Calculated properties

amorphous HfO2 with 6.7 OH per nm², reaction O-H* + HfCl4 → O-HfCl3* + HCl at a full inhibitor layer of 1,2,4-triazole (bound by triazole + OH* → C2H2N3* + H2O; 4.2 per nm²), less one molecule per cell,, 1.19 nm² cell
functional: HSE06-D3(BJ)//r2SCAN+rVV10
remark: not checked against measurements; one patch of a glass that a learned potential made; other bonds change too
energy of the separated products relative to the separated reactants: -0.68 eV